First-principles data

With LAK on r²SCAN geometries, we obtain for an O atom (bonded to 1 Ga and 3 Zn; 3.94 Å from the defect) at an O vacancy holding one H (charge +1; as H on metal; the missing O was bonded to 1 In, 1 Ga and 1 Zn; nearest metals Ga at 1.7 Å, Zn at 2.0 Å, In at 2.3 Å, Ga at 2.8 Å and Ga at 3.3 Å) in low-density amorphous InGaZnO4 (5.53 g/cm³) (remark: such values missed their lab check; a learned potential made the glass; includes a lasting rearrangement of the glass) an electric quadrupole coupling constant C_Q of the O-17 nucleus of -3.98 MHz.
Calculations on an O atom (bonded to 3 In and 1 Zn at 2.07 to 2.20 Å) in In-Ga-Zn oxide (amorphous, 4:1:1 metal atomic ratio) (defect-free quenched configuration #4) with HSE06 on r²SCAN geometries (remark: such values missed their lab check; a learned potential made the glass) yield an electric quadrupole coupling constant C_Q of the O-17 nucleus of -2.75 MHz.
Calculations on an O atom (bonded to 1 Ga and 3 Zn; 3.22 Å from the defect) at interstitial H (charge +1; as a hydroxyl; nearest metals Zn at 2.4 Å, Zn at 2.5 Å, Zn at 2.5 Å, Zn at 2.6 Å and Zn at 2.6 Å) in amorphous Ga-Zn oxide (Ga:Zn = 1:5) with HSE06 on r²SCAN geometries (remark: such values missed their lab check; a learned potential made the glass; the sign means little, as η is near 1) yield an electric quadrupole coupling constant C_Q of the O-17 nucleus of -2.10 MHz.
Calculations on an O atom (bonded to 1 In, 1 Ga and 2 Zn; 2.50 Å from the defect) at interstitial H (charge -1; as H on metal; nearest metals Zn at 1.8 Å, In at 1.8 Å, Zn at 3.0 Å, Ga at 3.0 Å and In at 3.0 Å) in In-Ga-Zn oxide (amorphous, 2:1:2 metal atomic ratio) with HSE06 on r²SCAN geometries (remark: such values missed their lab check; a learned potential made the glass; usually not the lowest form at this charge; includes a lasting rearrangement of the glass) yield an electric quadrupole coupling constant C_Q of the O-17 nucleus of 3.28 MHz.
With r2SCAN meta-GGA, we obtain for an O atom (bonded to 3 In and 1 Ga; 3.21 Å from the defect) at interstitial H (charge +1; as a hydroxyl; nearest metals In at 2.5 Å, In at 2.6 Å, In at 2.8 Å, In at 2.9 Å and In at 2.9 Å) in In-Ga-Zn oxide (amorphous, 10:1:1 metal atomic ratio) (remark: such values missed their lab check; a learned potential made the glass; the structure isn't a minimum in HSE06; includes a lasting rearrangement of the glass) an electric quadrupole coupling constant C_Q of the O-17 nucleus of 1.43 MHz and an electric field gradient asymmetry parameter of 0.73.
Calculations on an O atom (bonded to 3 In and 1 Zn at 2.11 to 2.26 Å) in a-InZnO (In:Zn = 5:1) (defect-free quenched configuration #2) with LAK on r²SCAN geometries (remark: such values missed their lab check; a learned potential made the glass) yield an electric quadrupole coupling constant C_Q of the O-17 nucleus of -1.31 MHz.
With r2SCAN meta-GGA, we obtain for an O atom (bonded to 3 In and 2 Zn at 2.05 to 2.33 Å) in a-InZnO (In:Zn = 1:2) (defect-free quenched configuration #1) (remark: such values missed their lab check; a learned potential made the glass) an electric quadrupole coupling constant C_Q of the O-17 nucleus of -2.46 MHz and an electric field gradient asymmetry parameter of 0.63.
Calculations on an O atom (bonded to 3 In and 1 Zn; 3.02 Å from the defect) at an O vacancy (charge +2; the missing O was bonded to 3 In and 1 Zn; nearest metals Zn at 1.9 Å, In at 2.1 Å, In at 2.4 Å, In at 2.9 Å and In at 3.3 Å) in a-InZnO (In:Zn = 2:1) with r2SCAN meta-GGA (remark: such values missed their lab check; a learned potential made the glass; includes a lasting rearrangement of the glass; the sign means little, as η is near 1) yield an electric quadrupole coupling constant C_Q of the O-17 nucleus of 2.97 MHz and an electric field gradient asymmetry parameter of 0.91.
Calculations on an O atom (bonded to 3 In at 2.09 to 2.15 Å) in In-Ga-Zn oxide (amorphous, 3:1:2 metal atomic ratio) (defect-free quenched configuration #6) with r²SCAN with semicore states (remark: such values missed their lab check; a learned potential made the glass) yield an electric quadrupole coupling constant C_Q of the O-17 nucleus of 5.30 MHz.
With LAK on r²SCAN geometries, we obtain for an O atom (bonded to 4 In; 3.99 Å from the defect) at an O vacancy holding one H (charge -1; as H on metal; the missing O was bonded to 2 In and 1 Ga; nearest metals In at 1.9 Å, In at 2.1 Å, Ga at 2.9 Å, In at 3.1 Å and Ga at 3.2 Å) in In-Ga-Zn oxide (amorphous, 4:2:3 metal atomic ratio) (remark: such values missed their lab check; a learned potential made the glass; it may ionize in a larger cell; metals trap two of the electrons, and in HSE06 such forms are almost never as stable as charge +1; includes a lasting rearrangement of the glass) an electric quadrupole coupling constant C_Q of the O-17 nucleus of -1.38 MHz.
Calculations on an O atom (bonded to 3 In and 1 Ga; 3.45 Å from the defect) at an O vacancy holding two H (charge +2; as one H on metal and a hydroxyl; the missing O was bonded to 2 In and 2 Zn; nearest metals Zn at 1.9 Å, In at 2.2 Å, In at 2.2 Å, Zn at 2.6 Å and Zn at 3.5 Å) in In-Ga-Zn oxide (amorphous, 2:1:1 metal atomic ratio) with r2SCAN meta-GGA (remark: such values missed their lab check; a learned potential made the glass) yield an electric quadrupole coupling constant C_Q of the O-17 nucleus of -3.15 MHz and an electric field gradient asymmetry parameter of 0.14.
Calculations on an O atom (bonded to 2 In and 1 Zn; 2.71 Å from the defect) at an O vacancy (charge 0; the missing O was bonded to 3 In and 1 Ga; nearest metals Ga at 1.7 Å, In at 2.2 Å, In at 2.5 Å, In at 2.6 Å and Zn at 3.1 Å) in In-Ga-Zn oxide (amorphous, 1:3:2 metal atomic ratio) with r2SCAN meta-GGA (remark: such values missed their lab check; a learned potential made the glass) yield an electric quadrupole coupling constant C_Q of the O-17 nucleus of 5.38 MHz and an electric field gradient asymmetry parameter of 0.58.